A Zn atom (bonded to 4 O at 1.93 to 2.05 Å) in a-InGaZnO4 at a low density of 4.75 g/cm³ (pristine, quenched model 1) was studied in r2SCAN with semicore states (remark: such values missed their lab check; a learned potential made the glass), where its zinc-67 quadrupolar coupling C_Q equals -16.2 MHz.